Computed values

According to r2SCAN, Pt8Rh2Zn (space group C2/m, no. 12) has a ρλ figure of merit along the worst transport axis of 12.3 ×10⁻¹⁶ Ω m² and a transport spin polarization P_t of 4 %. According to r2SCAN, LaNiSb (space group P6_3mc, no. 186) has a ρλ figure of merit along the worst transport axis of 88.5 ×10⁻¹⁶ Ω m². At the r2SCAN level, In2Ti3Zn (space group P4/mmm, no. 123) shows a ρλ figure of merit along the worst transport axis of 88.6 ×10⁻¹⁶ Ω m² and a transport spin polarization P_t of 5 %. At the r2SCAN+rVV10 level, AgBi4Te7 (space group P-3m1, no. 164) shows a ρλ figure of merit along the worst transport axis of 84.4 ×10⁻¹⁶ Ω m². At the r2SCAN level, BiFe3Y3 (space group P6_3/m, no. 176) shows a ρλ figure of merit along the worst transport axis of 40.2 ×10⁻¹⁶ Ω m² and a transport spin polarization P_t of 15 %. At the r2SCAN level, Ba2Pd3 (space group Cmce, no. 64) shows a ρλ figure of merit along the worst transport axis of 62.0 ×10⁻¹⁶ Ω m². According to r2SCAN+rVV10, Sr10As4O3 (space group I4/mmm) has a ρλ figure of merit along the worst transport axis of 120 ×10⁻¹⁶ Ω m². According to r2SCAN, Dy2Re3Si5 (space group P4/mnc) has a ρλ figure of merit along the worst transport axis of 77.0 ×10⁻¹⁶ Ω m². At the r2SCAN level, AlCuLa (space group P-62m, no. 189) shows a ρλ figure of merit along the worst transport axis of 46.0 ×10⁻¹⁶ Ω m². According to r2SCAN, Ca3Ge7Rh2 (space group Cmmm, no. 65) has a ρλ figure of merit along the worst transport axis of 48.3 ×10⁻¹⁶ Ω m². According to r2SCAN, CoCr3Rh4 (space group I4/mmm, no. 139) has a ρλ figure of merit along the worst transport axis of 22.0 ×10⁻¹⁶ Ω m². At the r2SCAN+rVV10 level, AsNSbSr4 (space group Cmcm, no. 63) shows a ρλ figure of merit along the worst transport axis of 74.7 ×10⁻¹⁶ Ω m² and a transport spin polarization P_t of -29 %.